At the rev-vdW-DF2 level, interstitial P in the subsurface of Si/Ti-terminated Ti5Si3(0001) (2.1 P atoms/nm², most stable site up to 2.15 Å deep) shows a Δz of P from the topmost clean-surface atoms (positive outward) of -1.19 Å, a distance from the phosphorus atom to its nearest titanium neighbor of 2.33 Å and an atoms-in-molecules (AIM) charge of phosphorus of -1.48 e.
According to rev-vdW-DF2//r²SCAN+rVV10, the reaction P(SiH3)3(g) + Cl* → P(SiH3)2* + SiH3Cl(g) (exchange with a surface group; the two bonds swap partners) at a surface Ge atom on Cl-terminated Ge(001)-(2×1) (2.56 nm² cell) (remark: not checked against measurements; includes a rearrangement after desorption) has an energy cost of desorbing the gaseous product from the surface of -0.22 eV.
At the LAK on r²SCAN geometries level, an O atom (bonded to 1 In, 2 Ga and 1 Zn at 1.85 to 2.32 Å) in amorphous In-Ga-Zn-O (In:Ga:Zn = 3:2:1) (defect-free, quenched sample 7) (remark: such values missed their lab check; a learned potential made the glass) shows a NQCC C_Q for ¹⁷O of 3.05 MHz.
At the HSE06 level, near-interface H interstitial in the o-HfO2(100)/a-SiO2 stack (1.9 Å into the amorphous SiO2 from interface 1, bonded to 1 O at charge +1, bonded to 1 Si at charge -1) (remark: one site in one model; a metastable level; the H stays a proton, with its electrons on the stack's own atoms; its depth differs with its charge; this method missed its lab check; includes rebonding) shows a frozen-geometry 0 → -1 transition level above the valence-band top of orthorhombic HfO2 of 6.04 eV, an ionic relaxation energy in charge state -1 after a vertical transition from charge state 0 of 3.49 eV and a ΔQ between the relaxed geometries of charge states 0 and -1 of 9.7 amu^½ Å.
At the r²SCAN+rVV10 level, the reaction Nb-O + H2 → Nb-H + H-O of one molecule with one Nb-O bond in amorphous phase of Nb2O5 (at one 2 Å bond picked as typical, with the attacked Nb bonded to 6 O, and the leaving O to 2 Nb at an angle of 163° to the bond) (remark: not checked against measurements; a learned potential made the glass; the search is unsure in glasses with a metal) shows a reactant complex energy with respect to the isolated molecule and the empty glass of 0.44 eV.
According to DD-PBE0 on HSE06 geometries, a Ga–H defect pair (Ga_{Si}–H_{i}) in zinc-blende SiGe (an ordered alloy, charge -1, spin 1/2, about Cs symmetry, nucleus: Ga with 4 Ge at 2.40 to 2.41 Å, part of the defect, 4.36 Å from the atom with the most spin) (remark: this charge is never the stable one; probably depends on the cell's size; the isotropic part lacks core polarization) has an isotropic hyperfine parameter a(⁶⁹Ga) of -2.69 MHz and an axial hyperfine coupling constant b of ⁶⁹Ga (with A∥ = a + 2b) of -0.57 MHz.
According to transition-state theory on HSE06-D3(BJ)//r²SCAN+rVV10, the ligand transfer F* + GaCl3 → Cl* + GaFCl2, which hands Cl to a top Al atom (originally bonded to 2 O and 2 F) on α-Al2O3(0001) slab with a fluorinated surface holding 10.2 F per nm² (1.37 nm² cell) (remark: r2SCAN+rVV10 missed its lab check on barriers; a higher saddle may lie on the way; the products lie above the transition state; the starting site has a lower form) has a log10 of the surface reaction rate constant in s⁻¹ at 150 °C, from the adsorbed state of 6.2, a log10 of the surface reaction rate constant in s⁻¹ at 250 °C, from the adsorbed state of 7.4 and a log10 of the surface reaction rate constant in s⁻¹ at 350 °C, from the adsorbed state of 8.2.
At the PBEsol level, the band of the Hf-O stretch of O bonded to Hf and Zr (mixed with the Zr-O stretch of O bonded to Hf and Zr; one mode per cell) at the reacting site after the step Zr-O-H* + HfCl4 → Zr-O-HfCl3* + HCl (earlier: ZrCl4 binds at O-H and loses Cl as HCl, then H2O replaces the grafted group's Cl with OH, releasing HCl (three times)) on SiO2(101) (α-cristobalite, 4.9 single silanols/nm²) (1.6 nm² cell) (remark: not checked against measurements; the product may have lower forms; less sure, as it couples to atoms that were held; rough, from few k-points) shows an in-plane IR intensity per cell (x + y) of 79 km/mol.
According to rev-vdW-DF2, the reaction Rh(CO)* → Rh* + CO* on Si-terminated MnP-type RhSi(011) (axes b < a < c) precovered with 15.2 Si per nm² (1.58 nm² cell) (remark: the surface itself rearranges) has a Rh–C distance in the transition state, breaking bond of 2.87 Å, an abs(ν_imag) at the TS, rigid slab of 72 cm^-1, a q_Bader(ads) at the TS of -1.45 e and a ZPE correction to E_a,fwd of -0.03 eV.
According to r²SCAN+rVV10//rev-vdW-DF2, H2O* + Br* → HBr* + OH* on Mo(321) (6.3 Br/nm² precoverage) (1.11 nm² cell) (remark: the same calculation in rev-vdW-DF2 missed its lab check on clean surfaces' barriers; the saddle has no imaginary mode on a rigid slab; the saddle is mainly another motion than the bond's breaking) has an activation energy relative to the separately adsorbed reactants of 0.94 eV and a reverse activation barrier from the separately adsorbed products of 0.18 eV.
At the DD-PBE0 on HSE06 geometries level, a Ga–Ga defect pair (Ga_{Si}–Ga_{Si}) in 4H-silicon carbide (P6_3mc) (4H polytype, charge -1, spin 1/2, on the hexagonal site of Si and the hexagonal site of Si, about Cs symmetry, nucleus: Si with 4 C at 1.82 to 1.90 Å, 1.82 Å from the atom with the most spin) (remark: the isotropic part lacks core polarization) shows a Fermi-contact hyperfine coupling a for silicon-29 of 19.0 MHz and a ²⁹Si dipolar hyperfine coupling T (A∥ = a_iso + 2T) of -0.06 MHz.
At the HSE06 on r²SCAN geometries level, an O atom (bonded to 1 In and 3 Ga; to 1 In and 2 Ga without the defect; 3.20 Å from the defect) at an O vacancy holding one H (charge +1; as H on metal; the missing O was bonded to 2 Ga; nearest metals Ga at 1.8 Å, Ga at 2.4 Å, Zn at 2.7 Å, Ga at 2.9 Å and Zn at 3.0 Å) in amorphous In-Ga-Zn-O (In:Ga:Zn = 1:4:1) (remark: such values missed their lab check; a learned potential made the glass) shows a NQCC C_Q for ¹⁷O of -2.68 MHz.
At the r2SCAN level, BP (F-43m) (in shear on (111) along [1-10], other stresses relaxed) shows a true (Cauchy) shear stress when sheared by 1.4% of 2.22 GPa, a true (Cauchy) shear stress when sheared by 3.5% of 5.53 GPa, a true (Cauchy) shear stress when sheared by 7% of 10.9 GPa, a true (Cauchy) shear stress when sheared by 10.5% of 16.0 GPa, a true (Cauchy) shear stress when sheared by 14% of 20.4 GPa and a true (Cauchy) shear stress when sheared by 17.5% of 23.7 GPa.
At the PBEsol level, the band of the symmetric C-H stretch of CH2 bonded to C and N (mixed with the symmetric C-H stretch of CH3 bonded to N; one mode per cell) at the reacting site before the step N-Hf(NH2)(NEtMe)2* + NH3 → N-Hf(NH2)2(NEtMe)* + HNEtMe (earlier: Hf(NEtMe)4 binds at N-H and loses NEtMe as HNEtMe, then NH3 replaces the grafted group's NEtMe with NH2, releasing HNEtMe) on β-Si3N4(0001) with 6.0 NH2 and 6.0 NH per nm² (1.5 nm² cell) shows a d_avg of the bonds involved in the stretching mode of 1.118 Å.
At the PBEsol level, an individual tantalum atom adsorbed on the (110) surface of tungsten under an equibiaxial compressive strain of 3% (remark: not checked against measurements) shows an E_a for hopping along the fast-diffusion direction of 0.710 eV.
According to HSE06 on r²SCAN geometries, V-doped 3C-SiC (F-43m) with 3.12% of the Si sites substituted (1.5×10²¹ cm⁻³) (periodic array of neutral dopants, at the undoped r2SCAN lattice, site symmetry -42m, no spin-orbit coupling) (remark: not checked against measurements; another form is close in energy, and other methods may prefer it) has a V share of the CB edge of 8.1 % and an E_c(minority spin) − E_c(majority spin) of 0.023 eV.
At the dielectric-dependent range-separated hybrid r²SCAN level, an adatom of As on free-standing monolayer 2H-MoS2 (remark: the same atoms are lower as another defect; such values missed their lab check) shows a (+1/0) level relative to the valence band maximum of 1.00 eV, a (+1/0) level's depth below the conduction band minimum of 1.75 eV, a charge-state transition energy E(+1/0) on the absolute vacuum scale of -5.65 eV, a (0/-1) level relative to the valence band maximum of 2.35 eV, a (0/-1) level's depth below the conduction band minimum of 0.40 eV and a charge-state transition energy E(0/-1) on the absolute vacuum scale of -4.31 eV.
According to rev-vdW-DF2, the reaction Si2Cl6* → SiCl2SiCl3* + Cl* on Si-terminated TaSi2(10-12) precovered with 2.6 N(CH3)2 per nm² (1.53 nm² cell) has a Si–Cl distance in the transition state, breaking bond of 2.55 Å, an abs(ν_imag) at the TS, rigid slab of 127 cm^-1, a q_Bader(ads) at the TS of -0.79 e and a ZPE correction to E_a,fwd of -0.05 eV.
According to rev-vdW-DF2, the reaction Ni(Cp)* → Ni(cyclo[CCHCHCHCH])* + H* on Al/Ni-terminated NiAl(110) precovered with 3.2 I per nm² (0.94 nm² cell) (remark: this method missed its lab check on clean surfaces' barriers; an adsorbate's ring lies on the surface, and has nearly left its metal; the barrier may be too high, as the path starts above the reactants' lowest state) has a reverse activation barrier from the separately adsorbed products of 1.05 eV.
According to RPBE on rescaled r²SCAN geometries, a free-standing 0.57 nm thick (001) film of tantalum phosphide (I4_1md) (4 atomic layers, unlike faces with the top one Ta-terminated, with 9 N atoms/nm² adsorbed in an ordered layer on the top face, 300 K, current along the more conductive in-plane <100> axis) (remark: not checked against measurements; for the clean film: functionals differ widely on its moments) has a ballistic conductance relative to the clean film along the same crystal direction of 1.29.
According to r²SCAN+rVV10, a ferroelectric o-phase (Pca21) Hf0.5Zr0.5O2 (001) layer between two grounded O-terminated RuO2 (100) contacts (8 cation planes thick, ordered alloy, rutile RuO2 strained to fit the film, abrupt single-domain model, polarization counted from cubic fluorite, with 1/2 N added for each outermost cation at its top interface, polarized toward the top interface, at the interface that the polarization points away from) (remark: not checked against measurements) has an interfacial O–Ru contact density (O in the film, Ru in the electrode) of 7.6 per nm², a closest O(film)···Ru(electrode) contact of 1.78 Å, a ⟨d⟩ of O(film)–Ru(electrode) contacts of 1.89 Å, an interfacial Hf–O contact density (Hf in the film, O in the electrode) of 6.3 per nm², a closest Hf(film)···O(electrode) contact of 2.15 Å and a ⟨d⟩ of Hf(film)–O(electrode) contacts of 2.37 Å.
At the HSE06 level, Ga on Zn's site next to Li on Zn's site in InGaZnO4 (P2/m) (Ga and Zn ordered in rows, charge +1, spin 1/2, about C1 symmetry, nucleus: Ga with 5 O at 1.87 to 2.15 Å, part of the defect, 4.14 Å from the atom with the most spin) (remark: the isotropic part lacks core polarization) shows a ⁶⁹Ga A-tensor eigenvalue of least magnitude of -2.14 MHz, a ⁶⁹Ga A-tensor eigenvalue of intermediate magnitude of -2.77 MHz and a ⁶⁹Ga principal hyperfine coupling constant (largest in magnitude) of -2.87 MHz.
According to DD-PBE0 on HSE06 geometries, Os on the Ga site in gallium nitride (charge 0, spin 1/2, about Cs symmetry, nucleus: Ga with 4 N at 1.95 to 1.96 Å, 3.21 Å from the atom with the most spin) has a ⁶⁹Ga quadrupole coupling constant of 4.17 MHz and a net unpaired spin inside the atomic Voronoi polyhedron of 0.008 electrons.
At the ωB97M-V/C-PCM//B3LYP-D4 level, the HF2⁻-induced splitting of the Si–N bond of the water-solvated silicon nitride cluster Si(NH2)3-NH2 (6 further explicit waters, etchant at 1 mol/L, associative path) (remark: this method missed its lab check) shows a Gibbs free energy of the reactant complex relative to the separated reactants at 25 °C of 20.3 kJ mol⁻¹, a free energy of the Si–F bond-forming transition state TS1 relative to the isolated reactants at 25 °C of 39.9 kJ mol⁻¹, a Gibbs energy of the addition intermediate at 25 °C measured from the isolated reactants of -16.8 kJ mol⁻¹, a ΔG‡(TS2) with respect to the separated reactants for Si–N bond scission at 25 °C of 3.5 kJ mol⁻¹ and a ΔG(separated reactants → product complex) at 25 °C of -29.9 kJ mol⁻¹.